Computed values

According to a collision-limit estimate on ωB97M(2)//PBE0-D3(BJ) with Lindemann falloff, the gas-phase reaction Rh(C2H4)2(acac) → Rh(C2H4)2 + acac (acac: acetylacetonate) (remark: not checked against measurements) has a decadic logarithm of the maximum rate coefficient in s⁻¹ at 300 °C in 100 Pa of N$_2$ of -14.1. At the a collision-limit estimate on CCSD(T)//PBE0-D3(BJ) with Lindemann falloff level, the gas-phase reaction Al(dmap)Cl2 → Al(dmap)Cl + Cl (dmap: 1-dimethylamino-2-propoxide) (remark: not checked against measurements) shows a decadic logarithm of the maximum rate coefficient in s⁻¹ at 300 °C in 100 Pa of N$_2$ of -30.4. At the a collision-limit estimate on r2SCAN-D4//PBE0-D3(BJ) with Lindemann falloff level, the gas-phase reaction SiCl3OC(CH3)(CHC(CH3)(O)) → SiCl3OC(CH3)(CHC(CH2)(O)) + H (remark: not checked against measurements) shows a decadic logarithm of the maximum rate coefficient in s⁻¹ at 300 °C in 100 Pa of N$_2$ of -16.6. According to a collision-limit estimate on ωB97M(2)//PBE0-D3(BJ) with Lindemann falloff, the gas-phase reaction MoO2F2 → MoOF2 + O (remark: not checked against measurements) has a decadic logarithm of the maximum rate coefficient in s⁻¹ at 300 °C in 100 Pa of N$_2$ of -40.2. According to a collision-limit estimate on ωB97M(2)//PBE0-D3(BJ) with Lindemann falloff, the gas-phase reaction Al(CH3CH(CH3)O)(N(CH3)2)2 → Al(N(CH3)2)2 + CH3CH(CH3)O (remark: not checked against measurements) has a decadic logarithm of the maximum rate coefficient in s⁻¹ at 300 °C in 100 Pa of N$_2$ of -24.5. At the a collision-limit estimate on ωB97M-V//PBE0-D3(BJ) with Lindemann falloff level, the gas-phase reaction Ru(tmm)(CO)3 → Ru(CO)3 + tmm (tmm: trimethylenemethane) (remark: not checked against measurements; a species has a lower, rearranged form; the products need a change of spin) shows a decadic logarithm of the maximum rate coefficient in s⁻¹ at 300 °C in 100 Pa of N$_2$ of -19.1. At the a collision-limit estimate on r2SCAN-D4//PBE0-D3(BJ) with Lindemann falloff level, the gas-phase reaction CH3CH(CH3)NCHCHNC(CH2)CH3 → CH3C(CH2)NCHCHNC(CH3)CH3 + H (remark: not checked against measurements) shows a decadic logarithm of the maximum rate coefficient in s⁻¹ at 300 °C in 100 Pa of N$_2$ of -9.3. According to a collision-limit estimate on r2SCAN-D4//PBE0-D3(BJ) with Lindemann falloff, the gas-phase reaction HfCp2Cl2 → HfCpCl2 + Cp (remark: not checked against measurements) has a decadic logarithm of the maximum rate coefficient in s⁻¹ at 300 °C in 100 Pa of N$_2$ of -11.7.